With r²SCAN, we obtain for trigonal BaGa2H2 (#164) (uniaxial strain ∥ [0001]: +3%) a lowest optical phonon frequency at Γ (imaginary shown as negative) of 91.84 cm-1.
With DFT-LDA, we obtain for a two-dimensional structure of Mo2SSe3 a lowest optical phonon frequency at Γ (imaginary shown as negative) of 117.1 cm-1.
Calculations on hexagonal La4MgOS6 (#186) (with the lattice vectors of La4MnOS6) with PET-OMat-S (machine-learned potential) yield a lowest optical phonon frequency at Γ (imaginary shown as negative) of 12.82 cm-1.
Calculations on trigonal SnSi3C2Ge2 (#156) with r²SCAN yield a lowest optical phonon frequency at Γ (imaginary shown as negative) of 65.96 cm-1.
Calculations on LaYSc2O6 (P4/mmm) with r²SCAN yield a lowest optical phonon frequency at Γ (imaginary shown as negative) of -206.0 cm-1.
With MACE-MPA-0 (machine-learned potential), we obtain for tetragonal HfTi2C3 (#139) a lowest optical phonon frequency at Γ (imaginary shown as negative) of 172.3 cm-1.
With MACE-MPA-0 (machine-learned potential), we obtain for NbTa2MoC4 (Cmm2) a lowest optical phonon frequency at Γ (imaginary shown as negative) of 106.3 cm-1.
With PBEsol+D3, we obtain for trigonal S (#154) (biaxial ε∥ = +0.75%, (0001) plane) a lowest optical phonon frequency at Γ (imaginary shown as negative) of 27.18 cm-1.
Calculations on cinnabar-type HgSe (#154) with rev-vdW-DF2 yield a lowest optical phonon frequency at Γ (imaginary shown as negative) of 26.39 cm-1.
Calculations on MgW (Cmmm) (+1.5% biaxial strain in the (001) plane, other dimensions held) with GGA-PBEsol yield a lowest optical phonon frequency at Γ (imaginary shown as negative) of 106.0 cm-1.
Calculations on orthorhombic Na4TiP2O9 (#67) (uniaxial strain ∥ [001]: +1%) with PET-OMAD-S (machine-learned potential) yield a lowest optical phonon frequency at Γ (imaginary shown as negative) of -99.79 cm-1.
Calculations on tetragonal PbLiOF (#129) with SevenNet-l3i5 (machine-learned potential) yield a lowest optical phonon frequency at Γ (imaginary shown as negative) of -94.62 cm-1.
Calculations on hexagonal Zr6PtGa2 (#189) with GGA-PBEsol yield a lowest optical phonon frequency at Γ (imaginary shown as negative) of 88.55 cm-1.
With PBE+U, we obtain for rutile-type VF2 (+1% biaxial (001) strain at constant perpendicular cell length) a lowest optical phonon frequency at Γ (imaginary shown as negative) of 80.51 cm-1.
With PET-OMat-S (machine-learned potential), we obtain for orthorhombic Ti2NbVSi4 (#25) a lowest optical phonon frequency at Γ (imaginary shown as negative) of 25.27 cm-1.
Calculations on orthorhombic LaScAl2O6 (#44) with GGA-PBEsol yield a lowest optical phonon frequency at Γ (imaginary shown as negative) of -124.0 cm-1, an average high-frequency dielectric constant of 4.622 and an isotropically averaged refractive index n(λ → ∞) of 2.150.
With EAM (force field), we obtain for α-Zr (#194) (uniaxial strain ∥ [11-20]: -1%) a lowest optical phonon frequency at Γ (imaginary shown as negative) of 83.92 cm-1.
Calculations on tetragonal BaSrTi2O6 (#99) (biaxial ε∥ = +3%, (001) plane) with GGA-PBEsol yield a lowest optical phonon frequency at Γ (imaginary shown as negative) of -257.6 cm-1, an average high-frequency dielectric constant of 6.638 and an isotropically averaged refractive index n(λ → ∞) of 2.576. Experimentally, Ba0.5Sr0.5TiO3 (alloy, Pm-3m) has an electronic permittivity of 5.37 (298 K, square of refractive index, film deposited at 0% OMR, refractive index squared) and a refractive index of 2.37 (film, at 600 nm, 298 K).
With GGA-PBEsol, we obtain for tetragonal Y2BiO2 (#139) a lowest optical phonon frequency at Γ (imaginary shown as negative) of 62.15 cm-1.
Calculations on orthorhombic GeSiO4 (#65) with SevenNet-l3i5 (machine-learned potential) yield a lowest optical phonon frequency at Γ (imaginary shown as negative) of 189.8 cm-1.
Calculations on tetragonal RuCoAl2 (#123) (at p = 9 GPa) with PET-OMat-S (machine-learned potential) yield a lowest optical phonon frequency at Γ (imaginary shown as negative) of 189.9 cm-1.
With GGA-PBEsol, we obtain for orthorhombic TiNbAl2 (#65) a lowest optical phonon frequency at Γ (imaginary shown as negative) of 137.7 cm-1.
With RPBE, we obtain for GaAlSb2 (P3m1) a lowest optical phonon frequency at Γ (imaginary shown as negative) of 40.12 cm-1.
Calculations on trigonal Ga4Se3S (#156) with PBE+D3(BJ) yield a lowest optical phonon frequency at Γ (imaginary shown as negative) of 19.52 cm-1.